Calculations on NaCl-type NaI (-4.5% uniaxial deformation along [111]) with PBEsol (remark: doubtful) yield a lowest ω_opt(Γ) (< 0 if imaginary) of 127.4 cm^-1.

Calculations on Y4N3F3 (C2, no. 5) with PET-MAD-S 1.6 (machine-learned potential) yield a lowest ω_opt(Γ) (< 0 if imaginary) of 83.24 cm^-1.

With PW91, we obtain for ordered Sn0.5Si0.5O2 (Cmmm, no. 65) a lowest ω_opt(Γ) (< 0 if imaginary) of 143.2 cm^-1.

Calculations on PtCo2Al6 (Immm, no. 71) with PBE yield a lowest ω_opt(Γ) (< 0 if imaginary) of 92.86 cm^-1.

Calculations on KNa2Cl3 (Immm, no. 71) with LDA yield a lowest ω_opt(Γ) (< 0 if imaginary) of 80.95 cm^-1.

Calculations on TiMoIrAg (Pmm2) with PET-OMat-S (machine-learned potential) yield a lowest ω_opt(Γ) (< 0 if imaginary) of 57.18 cm^-1.

With MACE-MPA-0 (machine-learned potential), we obtain for KLaHfO4 (P4/nmm, no. 129) a lowest ω_opt(Γ) (< 0 if imaginary) of 37.68 cm^-1.

Calculations on SnGeSi4 (P3m1, no. 156) with PET-MAD-S 1.6 (machine-learned potential) yield a lowest ω_opt(Γ) (< 0 if imaginary) of 59.73 cm^-1.